Computed values

AlGaO3 in #155, Ga-site Zn, 1 out of 8
functional: LDA
remark: doubtful: a missing or small moment may come from starting with too little spin, or none
total spin magnetic moment of the cell: 0.000 Bohr magnetons
highest spin magnetic moment among all atomic sites: 0.000 Bohr magnetons

Mo2SeTe3 in #156, neutral Te vacancy defect (site 3 of 3), 24-atom supercell
functional: AM05
total spin magnetic moment of the cell: 0.012 Bohr magnetons
highest spin magnetic moment among all atomic sites: 0.004 Bohr magnetons

ZrHfSi2O8 in #119, Si-site In (site 2 of 2), 1 out of 6
functional: PW91
remark: doubtful: the moment doesn't fit the electron count, so bands are partly filled on this k-mesh
total spin magnetic moment of the cell: 0.528 Bohr magnetons
highest spin magnetic moment among all atomic sites: 0.070 Bohr magnetons

CuAuNa6O4 in #65, neutral Na vacancy defect (site 2 of 4), 48-atom supercell
functional: PBE
total spin magnetic moment of the cell: 1 Bohr magnetons
highest spin magnetic moment among all atomic sites: 0.135 Bohr magnetons

Al2GaBN4 in #39, neutral Ga vacancy defect, 32-atom supercell
functional: PBEsol+D3
total spin magnetic moment of the cell: 3 Bohr magnetons
highest spin magnetic moment among all atomic sites: 0.250 Bohr magnetons

HZO in #7, Zr-site La, 1 out of 4
functional: mBJ
total spin magnetic moment of the cell: 1 Bohr magnetons
highest spin magnetic moment among all atomic sites: 0.695 Bohr magnetons

hexagonal Ge2Bi2Te5, neutral Ge interstitial, 36-atom supercell
functional: rev-vdW-DF2
remark: doubtful
total spin magnetic moment of the cell: 0.047 Bohr magnetons

α-Sr3P2O8, O-site F (2-fold site), 3.12% F substitution
functional: r2SCAN
total spin magnetic moment of the cell: 1 Bohr magnetons
highest spin magnetic moment among all atomic sites: 0.312 Bohr magnetons